crystal & system & method & remark & net spin magnetic moment in charge state +2 [μB] & shortest Si-Si distance across the vacancy in charge state +2 [Å] \\
\hline
O vacancy near the nitrided SiO$_2$/4H-SiC interface (polar faces) & 2.3 Å into the amorphous SiO2 from interface 2, the C face, (000-1), of 4H-SiC against nitrided SiO2, at a site bonded to 2 Si & HSE06 hybrid DFT & one site in one model & 0.00 & 4.39 \\